Relaxed structures from a DFT study of a regular Si-O bond near the interface of amorphous Al2O3 on amorphous SiO2

They can include metastable forms and reference structures, such as a clean host or a free molecule. Learned potentials proposed many of the starting structures, and made any amorphous part.

A reaction's end (Al52H2O148Si35), relaxed in r2SCAN:
237
Lattice="11 0 0 0 11 0 0 0 24.3453" pbc="T T T"
Al 2.385 8.402 0.039
Al 5.35 0.988 0.131
Al 2.498 2.9 0.139
O 2.873 6.33 0.193
Si 7.125 7.404 0.241
O 1.046 1.939 0.369
Si 8.897 5.139 0.406
O 4.193 8.687 0.354
O 4.072 2.15 0.507
Al 5.996 4.802 0.578
O 2.39 10.282 0.598
Al 0.886 0.201 0.761
Al 10.515 2.794 0.844
O 7.648 4.335 1.133
O 9.438 1.523 1.176
O 6.065 6.53 1.171
Al 9.848 7.751 1.225
O 8.088 8.298 1.242
O 9.544 6.026 1.641
Al 3.842 9.988 1.616
O 5.137 0.179 1.737
O 1.86 7.985 1.688
O 2.634 3.696 1.765
Al 2.38 6.302 1.927
O 5.433 4.097 2.073
Al 4.166 2.939 2.18
O 10.914 3.53 2.399
O 0.62 10.845 2.506
Al 8.505 1.255 2.567
O 10.511 8.516 2.599
Al 7.405 9.082 2.825
O 7.493 10.824 2.781
O 1.184 5.526 2.949
Al 5.429 6.765 2.908
O 5.791 8.457 2.938
Al 1.255 9.171 2.876
Al 7.129 4.098 2.994
Al 10.315 5.135 2.988
O 7.082 2.26 3.098
Al 1.513 3.671 3.194
O 3.683 6.423 3.175
O 3.066 9.851 3.183
Al 5.923 0.851 3.26
O 4.414 1.981 3.632
O 8.755 4.372 3.684
Al 0.319 0.858 3.921
O 1.655 1.98 3.889
O 6.364 5.604 3.92
O 9.599 1.343 3.966
O 8.376 8.37 4.084
O 10.162 6.253 4.326
Al 10.189 7.981 4.33
O 2.758 4.056 4.434
O 0.973 8.532 4.514
Al 3.86 10.263 4.69
O 5.544 10.816 4.676
Al 3.022 5.744 4.772
Al 3.153 2.323 4.99
Al 9.126 5.175 5.345
Al 9.41 2.355 5.412
O 10.876 3.297 5.413
O 0.243 10.88 5.454
O 2.989 0.516 5.601
O 3.551 8.779 5.619
O 4.4 5.697 5.812
Al 6.215 5.926 5.752
Al 7.88 8.201 5.798
O 7.997 6.375 6.008
Al 1.862 8.309 5.973
O 8.372 3.631 6.055
O 1.984 6.568 6.122
O 7.969 10.025 6.107
Al 6.497 0.016 6.223
O 6.098 7.716 6.153
O 9.834 8.333 6.18
Al 9.69 10.408 6.444
Al 1.589 0.135 6.588
O 6.549 1.656 6.604
O 9.49 1.216 6.742
O 3.525 2.943 6.686
O 10.294 5.462 6.726
Al 4.72 8.499 6.895
Al 10.983 3.912 7.026
O 6.095 4.582 7.014
Al 7.108 3.156 7.151
O 5.584 9.98 7.25
Al 4.333 4.536 7.26
O 1.676 9.497 7.35
Al 9.812 6.897 7.613
O 1.263 1.439 7.705
O 1.551 4.217 7.685
Al 1.84 5.931 7.845
O 10.116 10.463 8.191
Al 10.502 1.298 8.336
Al 2.516 2.787 8.255
O 3.548 5.871 8.326
O 10.128 3.096 8.377
O 0.459 6.955 8.452
O 8.754 8.109 8.515
O 3.985 8.739 8.526
O 8.712 5.682 8.752
O 7.356 3.29 8.951
O 4.245 3.611 8.975
Al 2.418 9.373 9.013
Al 5.69 9.603 8.993
Al 8.915 9.703 9.229
Al 8.98 4.032 9.348
O 7.301 10.384 9.306
Al 7.73 6.985 9.397
O 6.209 7.911 9.612
O 5.035 0.122 9.7
Al 5.83 3.647 9.826
O 1.923 2.703 9.946
O 2.417 10.848 9.965
Al 3.717 5.323 10.121
O 10.821 1.024 10.183
O 1.754 5.436 10.156
Al 0.679 6.863 10.23
O 1.898 8.19 10.297
O 5.625 5.287 10.384
Al 6.646 0.654 10.485
Al 1.564 1.214 10.827
O 8.269 1.267 10.844
O 9.472 9.892 10.85
O 9.79 4.154 10.894
O 5.899 2.413 11.104
O 7.781 6.752 11.131
O 4.005 6.851 11.117
Al 4.016 10.824 11.102
Si 9.605 0.448 11.192
Al 5.858 6.968 11.218
O 10.326 7.273 11.172
Al 1.511 3.94 11.269
Si 2.936 7.968 11.611
O 3.32 4.142 11.679
O 3.708 9.305 11.857
O 5.812 10.92 11.925
O 3.073 0.963 12.074
Si 9.056 7.093 12.133
O 0.922 2.345 12.203
O 7.599 3.985 12.224
H 0.594 9.653 12.159
Si 9.179 4.308 12.39
Si 6.437 2.969 12.591
O 0.903 4.947 12.592
H 1.101 9.892 12.647
O 10.058 0.687 12.722
O 2.012 7.359 12.767
O 6.02 7.765 12.783
O 9.26 5.775 13.04
O 8.59 8.269 13.133
Si 10.751 2.024 13.323
O 5.315 3.874 13.329
Si 3.707 4.025 13.275
O 9.744 3.251 13.442
Si 6.101 0.249 13.485
O 6.868 1.694 13.493
Si 1.641 5.973 13.561
Si 3.244 1.105 13.706
Si 7.092 8.418 13.788
O 3.115 2.689 14.002
O 3.07 5.302 14.045
O 6.899 10.021 14.114
O 4.663 0.505 14.177
O 2.145 0.214 14.473
O 0.675 6.407 14.76
O 0.142 1.729 14.853
O 7.054 7.724 15.249
Si 1.056 0.635 15.6
O 0.242 10.366 16.131
Si 10.979 6.523 16.194
O 9.802 5.43 16.439
O 10.33 7.992 16.424
O 1.807 1.315 16.831
Si 6.872 7.841 16.843
O 5.401 7.293 17.235
Si 10.684 9.337 17.245
O 1.139 6.297 17.285
O 7.093 9.418 17.295
O 8.158 1.188 17.602
O 7.801 6.726 17.562
O 1.72 3.756 17.666
Si 8.846 5.518 17.755
O 3.218 8.347 17.924
O 8.198 4.014 17.961
O 9.447 9.978 18.042
Si 1.867 2.232 18.136
Si 7.965 10.587 18.069
Si 1.865 5.25 18.254
O 3.421 5.704 18.273
Si 4.223 7.125 18.293
O 0.717 8.981 18.42
Si 8.013 2.518 18.593
O 3.301 2.002 18.855
O 9.758 6.062 18.988
Si 2.201 8.996 18.992
O 0.747 1.745 19.227
O 6.525 2.282 19.231
O 2.6 10.514 19.28
O 7.286 10.759 19.544
O 1.123 5.231 19.706
O 4.723 7.27 19.847
Si 3.328 0.786 19.928
O 9.055 2.421 19.857
Si 6.336 0.941 20.147
O 4.832 0.391 20.217
Si 10.679 5.732 20.279
O 2.328 8.097 20.336
Si 0.804 1.398 20.828
O 9.737 4.694 21.074
Si 3.659 7.512 21.056
O 2.394 1.239 21.201
Si 9.574 3.127 21.236
O 10.997 0.088 21.295
O 10.993 6.832 21.385
O 0.059 2.588 21.622
O 6.63 1.316 21.66
O 3.368 6.183 21.913
O 4.289 8.622 22.048
O 9.912 8.968 22.133
O 8.536 2.853 22.441
Si 10.117 10.507 22.545
Si 0.011 7.868 22.609
O 8.698 0.245 22.729
Si 7.713 1.513 22.825
O 1.522 8.358 22.914
O 2.484 4.056 23.243
Si 3.423 5.353 23.297
Si 5.05 9.137 23.343
O 5.123 10.709 23.367
O 6.465 8.352 23.498
O 4.955 4.897 23.596
O 8.003 6.219 23.872
O 10.84 10.496 23.974
O 10.496 7.349 24.052
O 6.876 1.724 24.188
O 10.01 4.161 24.217

A reaction's end (Al52H2O148Si35), relaxed in r2SCAN:
237
Lattice="11 0 0 0 11 0 0 0 24.3453" pbc="T T T"
Al 2.389 8.409 0.031
Al 5.352 0.994 0.126
Al 2.499 2.908 0.123
O 2.881 6.343 0.192
Si 7.125 7.42 0.247
O 4.194 8.701 0.344
O 1.043 1.952 0.35
Si 8.892 5.152 0.405
O 4.074 2.156 0.493
Al 5.996 4.823 0.58
O 2.388 10.297 0.574
Al 0.881 0.212 0.74
Al 10.512 2.805 0.834
O 7.646 4.345 1.131
O 9.441 1.528 1.167
O 6.066 6.548 1.178
Al 9.849 7.76 1.229
O 8.092 8.313 1.244
O 9.532 6.039 1.641
Al 3.834 10.009 1.597
O 5.141 0.184 1.729
O 2.638 3.707 1.742
O 1.872 8.004 1.683
Al 2.388 6.322 1.931
O 5.431 4.113 2.069
Al 4.169 2.95 2.164
O 10.907 3.532 2.393
O 0.619 10.857 2.486
Al 8.507 1.269 2.561
O 10.522 8.522 2.6
Al 7.417 9.091 2.836
O 7.5 10.834 2.782
O 1.168 5.536 2.902
Al 5.433 6.776 2.923
Al 1.259 9.186 2.871
Al 7.128 4.107 2.998
Al 10.311 5.142 2.979
O 5.806 8.463 2.956
O 7.081 2.271 3.085
Al 1.517 3.696 3.166
O 3.683 6.442 3.197
O 3.067 9.869 3.166
Al 5.929 0.86 3.254
O 4.419 1.99 3.612
O 8.755 4.384 3.686
Al 0.319 0.884 3.89
O 1.661 2.002 3.856
O 6.354 5.601 3.932
O 9.6 1.366 3.958
O 8.397 8.371 4.085
O 10.18 6.249 4.328
Al 10.209 7.978 4.332
O 2.765 4.084 4.402
O 0.996 8.524 4.505
Al 3.871 10.276 4.669
O 5.555 10.826 4.676
Al 3.056 5.75 4.807
Al 3.154 2.345 4.958
Al 9.432 2.35 5.426
O 10.907 3.278 5.432
Al 9.142 5.172 5.351
O 0.242 10.895 5.416
O 2.997 0.535 5.562
O 3.578 8.787 5.593
Al 6.232 5.92 5.768
Al 7.905 8.19 5.799
O 4.416 5.701 5.867
O 8.01 6.367 6.004
Al 1.891 8.318 5.961
O 8.393 3.625 6.064
O 7.983 10.014 6.114
Al 6.512 0.008 6.225
O 2.027 6.584 6.168
O 6.119 7.716 6.15
O 9.861 8.332 6.181
Al 9.707 10.4 6.437
Al 1.59 0.173 6.534
O 6.574 1.645 6.608
O 3.51 2.961 6.635
O 9.505 1.204 6.747
O 10.319 5.458 6.722
Al 4.737 8.501 6.873
Al 0.021 3.914 7.037
O 6.126 4.572 7.022
Al 7.13 3.143 7.164
Al 4.368 4.498 7.295
O 1.703 9.545 7.291
O 5.603 9.974 7.267
Al 9.874 6.882 7.637
O 1.287 1.439 7.701
O 1.58 4.225 7.718
Al 1.893 5.93 7.899
O 10.144 10.453 8.182
Al 10.527 1.288 8.334
Al 2.566 2.782 8.253
O 10.151 3.086 8.375
O 3.59 5.806 8.434
O 0.496 6.914 8.497
O 8.799 8.088 8.523
O 3.982 8.7 8.501
O 8.742 5.66 8.751
O 4.309 3.437 8.889
Al 2.45 9.463 8.929
O 7.371 3.268 8.971
Al 5.728 9.546 8.999
Al 8.963 9.682 9.226
Al 8.993 4.012 9.342
O 7.336 10.339 9.337
Al 7.784 6.964 9.403
O 6.237 7.852 9.61
O 5.059 0.003 9.768
Al 5.807 3.594 9.819
O 1.915 2.737 9.939
O 2.476 10.906 9.946
O 10.832 1.008 10.184
O 1.804 5.515 10.247
O 1.627 8.47 10.163
Al 3.705 5.442 10.285
Al 0.739 6.941 10.305
O 5.583 5.244 10.397
Al 6.659 0.574 10.549
Al 1.591 1.241 10.814
O 9.541 9.824 10.841
O 9.778 4.104 10.897
O 8.279 1.16 10.976
H 1.934 8.871 11.002
O 5.894 2.362 11.114
O 7.809 6.699 11.146
Si 9.66 0.37 11.218
Al 5.946 6.925 11.229
O 10.333 7.194 11.216
Al 4 10.752 11.152
Al 1.491 3.945 11.265
O 4.126 6.851 11.421
O 3.293 4.132 11.707
O 3.443 9.285 11.909
O 5.781 10.858 11.992
O 3.098 0.95 12.095
O 0.946 2.33 12.199
O 7.569 3.962 12.22
Si 9.08 7.022 12.176
Si 9.16 4.235 12.389
Si 6.402 2.955 12.595
O 0.814 4.857 12.619
Si 3.464 7.837 12.585
O 10.213 0.561 12.727
O 1.921 7.252 12.678
O 6.108 7.885 12.722
O 9.235 5.691 13.073
O 8.653 8.215 13.178
Si 10.786 1.966 13.313
O 5.285 3.878 13.328
Si 3.671 3.991 13.302
O 9.687 3.116 13.397
Si 6.098 0.236 13.536
O 6.817 1.698 13.529
Si 1.539 5.911 13.557
Si 3.245 1.058 13.729
Si 7.161 8.453 13.802
H 3.983 7.792 13.944
O 3.126 2.643 14.038
O 2.982 5.254 14.061
O 6.984 10.053 14.143
O 4.652 0.436 14.234
O 2.129 0.166 14.47
O 0.597 6.389 14.755
O 0.168 1.734 14.858
O 7.031 7.733 15.245
Si 1.059 0.619 15.604
Si 10.934 6.519 16.204
O 0.222 10.373 16.153
O 10.305 7.996 16.438
O 9.755 5.434 16.455
O 1.837 1.298 16.821
Si 6.841 7.848 16.843
O 5.364 7.295 17.21
O 1.112 6.283 17.272
Si 10.659 9.34 17.261
O 7.059 9.425 17.296
O 8.129 1.192 17.604
O 7.762 6.737 17.574
O 1.704 3.743 17.654
Si 8.806 5.528 17.774
O 3.176 8.329 17.905
O 8.161 4.024 17.979
O 9.415 9.978 18.048
Si 1.865 2.22 18.124
Si 7.935 10.592 18.073
Si 1.839 5.238 18.243
O 3.395 5.695 18.263
Si 4.192 7.118 18.277
O 0.688 8.986 18.44
Si 7.986 2.521 18.599
O 3.292 2.006 18.864
O 9.726 6.08 18.999
Si 2.183 8.995 18.987
O 0.735 1.722 19.2
O 6.499 2.284 19.235
O 2.61 10.509 19.248
O 7.261 10.763 19.55
O 1.091 5.22 19.691
O 4.705 7.273 19.824
Si 3.315 0.779 19.925
O 9.036 2.418 19.855
O 4.816 0.395 20.24
Si 6.317 0.947 20.158
Si 10.657 5.729 20.281
O 2.322 8.108 20.337
Si 0.783 1.391 20.805
Si 3.658 7.522 21.048
O 9.705 4.693 21.07
O 2.366 1.211 21.191
Si 9.57 3.123 21.23
O 10.945 0.102 21.27
O 10.995 6.813 21.396
O 0.069 2.607 21.586
O 6.626 1.338 21.663
O 3.371 6.195 21.909
O 4.302 8.63 22.033
O 9.917 8.958 22.118
O 8.565 2.821 22.454
Si 10.097 10.498 22.531
Si 0.015 7.864 22.609
O 8.662 0.204 22.73
Si 7.712 1.499 22.831
O 1.526 8.357 22.906
O 2.492 4.069 23.23
Si 3.429 5.367 23.295
Si 5.054 9.148 23.334
O 5.124 10.72 23.355
O 6.468 8.366 23.499
O 4.961 4.914 23.592
O 7.999 6.234 23.873
O 10.838 10.508 23.949
O 10.501 7.36 24.057
O 6.882 1.722 24.194
O 10.007 4.177 24.213

A reaction's end (Al52H2O148Si35), relaxed in HSE06:
237
Lattice="11 0 0 0 11 0 0 0 24.3453" pbc="T T T"
Al 5.354 0.998 0.125
Al 2.496 2.901 0.149
Al 2.371 8.412 0.051
O 2.873 6.332 0.21
Si 7.116 7.41 0.264
O 1.039 1.948 0.375
Si 8.882 5.144 0.422
O 4.173 8.71 0.358
O 4.074 2.155 0.511
Al 5.986 4.816 0.596
O 2.358 10.288 0.606
Al 0.854 0.212 0.768
Al 10.508 2.798 0.858
O 9.453 1.514 1.203
O 7.634 4.347 1.15
O 6.055 6.539 1.188
Al 9.841 7.751 1.234
O 8.084 8.297 1.261
O 9.546 6.027 1.645
Al 3.818 10.019 1.608
O 5.131 0.19 1.734
O 1.86 7.991 1.7
O 2.632 3.684 1.774
Al 2.381 6.312 1.941
O 5.428 4.098 2.083
Al 4.165 2.936 2.185
O 10.914 3.537 2.406
O 0.611 10.854 2.517
Al 8.503 1.256 2.581
O 10.514 8.516 2.602
Al 7.405 9.086 2.841
O 7.485 10.829 2.787
Al 5.428 6.767 2.927
Al 1.251 9.182 2.879
Al 7.123 4.102 3.003
Al 10.314 5.136 2.994
O 1.187 5.525 2.95
O 5.803 8.449 2.965
O 7.079 2.262 3.098
Al 1.513 3.677 3.2
O 3.683 6.427 3.188
O 3.063 9.868 3.181
Al 5.919 0.854 3.26
O 4.407 1.979 3.635
O 8.751 4.378 3.688
Al 0.314 0.866 3.931
O 1.646 1.991 3.903
O 6.358 5.599 3.93
O 9.593 1.346 3.98
O 8.388 8.384 4.093
O 10.161 6.256 4.325
Al 10.191 7.984 4.336
O 2.76 4.059 4.437
O 0.972 8.542 4.518
Al 3.857 10.28 4.688
O 5.541 10.828 4.681
Al 3.028 5.744 4.781
Al 3.146 2.329 4.994
Al 9.126 5.179 5.346
Al 9.406 2.365 5.417
O 10.864 3.316 5.412
O 0.241 10.885 5.46
O 2.982 0.524 5.602
O 3.555 8.796 5.617
O 4.402 5.702 5.821
Al 6.216 5.93 5.758
Al 7.888 8.204 5.802
O 7.995 6.378 6.005
Al 1.87 8.319 5.971
O 8.372 3.639 6.061
O 1.993 6.579 6.122
O 7.971 10.029 6.11
Al 6.502 0.021 6.224
O 6.104 7.719 6.159
O 9.832 8.333 6.185
Al 9.688 10.42 6.444
Al 1.586 0.14 6.592
O 6.564 1.657 6.605
O 9.494 1.226 6.741
O 3.519 2.951 6.69
O 10.293 5.472 6.726
Al 4.728 8.513 6.887
Al 10.972 3.919 7.027
O 6.091 4.58 7.009
Al 7.107 3.16 7.151
Al 4.333 4.538 7.264
O 5.592 9.987 7.254
O 1.686 9.502 7.352
Al 9.815 6.901 7.617
O 1.262 1.446 7.704
O 1.541 4.221 7.683
Al 1.838 5.932 7.84
O 10.11 10.474 8.186
Al 10.502 1.305 8.331
Al 2.509 2.798 8.251
O 3.54 5.862 8.326
O 10.121 3.101 8.375
O 0.463 6.949 8.457
O 8.761 8.113 8.517
O 3.994 8.738 8.516
O 8.714 5.692 8.748
O 7.353 3.301 8.948
O 4.25 3.615 8.976
Al 2.43 9.371 9.013
Al 5.696 9.594 8.995
Al 8.919 9.707 9.226
Al 8.974 4.042 9.342
O 7.302 10.372 9.316
Al 7.74 6.992 9.4
O 6.215 7.904 9.61
O 5.041 0.107 9.707
Al 5.831 3.646 9.831
O 1.934 2.703 9.944
O 2.421 10.844 9.965
Al 3.72 5.318 10.115
O 10.825 1.028 10.172
O 1.759 5.431 10.163
Al 0.684 6.857 10.235
O 1.904 8.184 10.293
O 5.624 5.284 10.384
Al 6.648 0.64 10.492
Al 1.569 1.215 10.818
O 8.271 1.251 10.836
O 9.488 9.892 10.839
O 9.765 4.155 10.89
O 5.91 2.409 11.104
O 7.784 6.747 11.129
O 4.011 6.847 11.105
Al 4.016 10.816 11.102
Si 9.614 0.446 11.179
Al 5.86 6.959 11.21
O 10.327 7.263 11.173
Al 1.531 3.937 11.274
Si 2.942 7.959 11.604
O 3.331 4.139 11.681
O 3.709 9.296 11.848
O 5.805 10.918 11.929
O 3.073 0.953 12.072
Si 9.057 7.083 12.133
O 0.929 2.342 12.191
O 7.596 3.975 12.248
H 0.567 9.606 12.241
Si 9.173 4.301 12.39
Si 6.437 2.955 12.597
O 0.917 4.937 12.595
O 10.071 0.686 12.705
H 1.084 9.835 12.726
O 2.025 7.343 12.759
O 6.019 7.751 12.774
O 9.261 5.765 13.036
O 8.582 8.252 13.134
Si 10.759 2.019 13.308
O 5.315 3.855 13.335
Si 3.712 4.014 13.276
O 9.754 3.244 13.431
Si 6.096 0.238 13.487
O 6.863 1.679 13.497
Si 1.655 5.963 13.56
Si 3.246 1.095 13.702
Si 7.083 8.404 13.782
O 3.118 2.678 13.994
O 3.079 5.29 14.047
O 6.891 10.006 14.104
O 4.661 0.495 14.179
O 2.148 0.205 14.466
O 0.145 1.717 14.835
O 0.694 6.403 14.758
O 7.027 7.716 15.243
Si 1.063 0.635 15.589
O 0.259 10.373 16.14
Si 10.997 6.523 16.189
O 9.817 5.438 16.431
O 10.361 7.996 16.417
O 1.822 1.336 16.801
Si 6.867 7.834 16.837
Si 10.699 9.338 17.244
O 1.152 6.291 17.28
O 5.406 7.283 17.254
O 7.099 9.409 17.282
O 7.805 6.72 17.54
O 8.16 1.181 17.577
O 1.709 3.756 17.68
Si 8.849 5.516 17.737
O 8.203 4.01 17.925
O 3.219 8.323 17.929
O 9.45 9.973 18.023
Si 7.969 10.582 18.047
Si 1.871 2.228 18.119
Si 1.864 5.249 18.26
O 3.422 5.69 18.284
Si 4.225 7.107 18.305
O 0.726 8.987 18.425
Si 8.018 2.516 18.559
O 3.304 2.004 18.836
O 9.746 6.056 18.98
Si 2.212 8.992 18.99
O 0.756 1.71 19.196
O 6.534 2.283 19.2
O 2.627 10.509 19.246
O 7.286 10.762 19.516
O 1.112 5.249 19.703
O 9.062 2.429 19.818
Si 3.334 0.785 19.901
O 4.72 7.253 19.858
Si 6.341 0.946 20.116
O 4.838 0.404 20.193
Si 10.665 5.736 20.274
O 2.343 8.115 20.347
Si 0.808 1.393 20.8
O 9.723 4.693 21.06
Si 3.664 7.512 21.067
O 2.394 1.224 21.171
Si 9.583 3.123 21.2
O 10.982 0.109 21.293
O 10.974 6.827 21.39
O 6.638 1.318 21.628
O 0.08 2.61 21.562
O 3.367 6.191 21.932
O 4.304 8.617 22.055
O 9.923 8.974 22.117
O 8.567 2.817 22.411
Si 10.111 10.509 22.536
Si 0.001 7.866 22.611
O 8.678 0.218 22.723
Si 7.714 1.5 22.797
O 1.511 8.342 22.929
O 2.489 4.062 23.26
Si 3.422 5.36 23.314
Si 5.044 9.146 23.353
O 5.111 10.716 23.371
O 6.456 8.366 23.531
O 4.952 4.907 23.611
O 7.986 6.223 23.894
O 10.831 10.511 23.962
O 10.468 7.364 24.052
O 6.877 1.723 24.155
O 9.979 4.153 24.232

A reaction's end (Al52H2O148Si35), relaxed in HSE06:
237
Lattice="11 0 0 0 11 0 0 0 24.3453" pbc="T T T"
Al 2.375 8.417 0.04
Al 5.355 1.001 0.12
Al 2.498 2.908 0.131
O 2.881 6.343 0.206
Si 7.117 7.423 0.265
O 4.175 8.719 0.347
O 1.038 1.959 0.358
Si 8.879 5.153 0.417
O 4.076 2.16 0.496
Al 5.989 4.833 0.594
O 2.36 10.301 0.582
Al 0.855 0.222 0.749
Al 10.507 2.807 0.847
O 7.634 4.354 1.146
O 9.456 1.519 1.193
O 6.057 6.554 1.193
Al 9.843 7.759 1.234
O 8.088 8.31 1.259
O 9.537 6.037 1.641
Al 3.814 10.033 1.589
O 5.136 0.193 1.726
O 2.639 3.697 1.75
O 1.871 8.007 1.692
Al 2.39 6.33 1.942
O 5.427 4.113 2.077
Al 4.168 2.947 2.167
O 10.908 3.54 2.398
O 0.613 10.863 2.497
Al 8.505 1.268 2.574
O 10.524 8.52 2.6
Al 7.418 9.093 2.848
O 7.493 10.837 2.786
O 1.172 5.535 2.904
Al 5.433 6.776 2.937
Al 1.256 9.193 2.873
Al 7.123 4.109 3.003
Al 10.311 5.144 2.983
O 5.817 8.455 2.976
O 7.079 2.271 3.085
Al 1.519 3.701 3.169
O 3.684 6.445 3.207
O 3.066 9.883 3.164
Al 5.925 0.863 3.252
O 4.413 1.988 3.613
O 8.751 4.389 3.688
Al 0.315 0.892 3.9
O 1.652 2.012 3.867
O 6.35 5.597 3.938
O 9.595 1.368 3.971
O 8.407 8.383 4.09
O 10.179 6.252 4.326
Al 10.211 7.98 4.335
O 2.768 4.087 4.403
O 0.994 8.533 4.508
Al 3.868 10.292 4.665
O 5.552 10.838 4.679
Al 3.062 5.75 4.812
Al 3.148 2.35 4.96
Al 9.43 2.358 5.432
O 10.897 3.291 5.435
Al 9.141 5.175 5.351
O 0.24 10.899 5.422
O 2.99 0.543 5.562
O 3.582 8.803 5.589
Al 6.233 5.923 5.772
Al 7.912 8.192 5.801
O 4.417 5.706 5.874
O 8.008 6.371 6
Al 1.899 8.327 5.957
O 8.393 3.631 6.067
O 7.985 10.017 6.113
Al 6.516 0.013 6.224
O 2.036 6.594 6.167
O 6.125 7.719 6.154
O 9.859 8.333 6.183
Al 9.705 10.408 6.437
Al 1.588 0.177 6.537
O 6.587 1.646 6.607
O 3.503 2.968 6.637
O 9.508 1.21 6.747
O 10.317 5.466 6.721
Al 4.745 8.516 6.862
Al 0.01 3.919 7.04
O 6.122 4.57 7.014
Al 7.128 3.146 7.162
Al 4.367 4.5 7.298
O 1.712 9.549 7.291
O 5.613 9.98 7.269
Al 9.875 6.884 7.64
O 1.287 1.442 7.703
O 1.57 4.227 7.717
Al 1.891 5.93 7.893
Al 2.562 2.792 8.25
O 10.137 10.462 8.178
Al 10.527 1.294 8.33
O 10.143 3.089 8.375
O 3.582 5.797 8.435
O 0.497 6.907 8.5
O 8.804 8.091 8.524
O 3.993 8.701 8.489
O 8.743 5.668 8.749
O 4.312 3.436 8.886
Al 2.461 9.46 8.926
O 7.367 3.279 8.966
Al 5.73 9.537 8.998
Al 8.962 9.686 9.223
Al 8.986 4.02 9.337
O 7.333 10.326 9.345
Al 7.792 6.971 9.405
O 6.241 7.844 9.608
Al 5.806 3.593 9.821
O 5.061 10.986 9.777
O 1.927 2.734 9.94
O 2.479 10.898 9.948
O 10.835 1.008 10.176
O 1.649 8.455 10.155
Al 3.706 5.44 10.283
O 1.809 5.51 10.255
Al 0.746 6.936 10.307
O 5.581 5.241 10.394
Al 6.658 0.558 10.556
Al 1.593 1.236 10.805
O 9.551 9.825 10.83
O 9.754 4.105 10.895
O 8.278 1.146 10.964
H 1.981 8.846 10.988
O 5.904 2.359 11.114
O 7.813 6.698 11.144
Si 9.663 0.368 11.206
Al 5.949 6.918 11.222
O 10.339 7.195 11.219
Al 3.998 10.741 11.155
Al 1.511 3.939 11.27
O 4.132 6.843 11.418
O 3.305 4.128 11.71
O 3.44 9.27 11.901
O 5.774 10.855 11.997
O 3.095 0.935 12.099
O 0.95 2.323 12.19
O 7.566 3.956 12.245
Si 9.084 7.018 12.173
Si 9.155 4.231 12.389
Si 6.404 2.942 12.599
O 0.83 4.847 12.622
Si 3.475 7.826 12.584
O 10.213 0.562 12.712
O 1.935 7.241 12.684
O 6.104 7.875 12.714
O 9.24 5.687 13.067
O 8.645 8.203 13.177
Si 10.788 1.961 13.3
O 5.285 3.858 13.336
Si 3.677 3.982 13.305
O 9.698 3.115 13.389
Si 6.095 0.228 13.539
O 6.817 1.685 13.53
Si 1.553 5.901 13.558
Si 3.247 1.051 13.729
Si 7.153 8.441 13.796
H 3.994 7.784 13.945
O 3.126 2.635 14.032
O 2.993 5.245 14.063
O 6.976 10.039 14.137
O 4.653 0.434 14.237
O 2.137 0.161 14.475
O 0.165 1.716 14.841
O 0.61 6.378 14.753
O 7.009 7.725 15.237
Si 1.06 0.616 15.597
Si 10.948 6.516 16.199
O 0.238 10.369 16.154
O 9.768 5.435 16.449
O 10.326 7.994 16.43
O 1.828 1.317 16.805
Si 6.838 7.842 16.835
O 5.368 7.296 17.226
O 1.124 6.282 17.264
Si 10.673 9.336 17.257
O 7.073 9.415 17.279
O 7.763 6.726 17.549
O 8.132 1.185 17.582
O 1.704 3.75 17.665
Si 8.807 5.522 17.757
O 8.162 4.017 17.946
O 3.187 8.33 17.92
O 9.423 9.975 18.031
Si 1.866 2.225 18.114
Si 7.943 10.586 18.051
Si 1.841 5.245 18.247
O 3.396 5.697 18.271
Si 4.197 7.116 18.29
O 0.699 8.982 18.438
Si 7.99 2.517 18.569
O 3.296 2.006 18.84
O 9.712 6.074 18.99
Si 2.19 8.997 18.993
O 0.744 1.717 19.187
O 6.507 2.28 19.209
O 2.606 10.513 19.244
O 7.261 10.76 19.52
O 1.082 5.243 19.686
O 9.042 2.426 19.82
O 4.707 7.261 19.837
Si 3.317 0.786 19.905
Si 6.319 0.943 20.127
O 4.817 0.398 20.207
Si 10.644 5.738 20.273
O 2.336 8.12 20.347
Si 0.791 1.398 20.791
O 9.701 4.693 21.055
Si 3.664 7.52 21.059
O 2.375 1.227 21.171
Si 9.568 3.123 21.199
O 10.961 0.113 21.272
O 10.971 6.819 21.393
O 6.625 1.321 21.634
O 0.068 2.615 21.555
O 3.373 6.199 21.925
O 4.312 8.624 22.042
O 9.925 8.972 22.105
O 8.56 2.814 22.414
Si 10.104 10.508 22.522
Si 0.001 7.866 22.608
O 8.668 0.211 22.711
Si 7.709 1.496 22.799
O 1.512 8.341 22.92
O 2.497 4.072 23.244
Si 3.429 5.371 23.309
Si 5.047 9.154 23.344
O 5.11 10.724 23.361
O 6.46 8.376 23.528
O 4.959 4.921 23.606
O 7.98 6.233 23.891
O 10.832 10.52 23.942
O 10.467 7.373 24.051
O 6.883 1.719 24.161
O 9.976 4.164 24.223
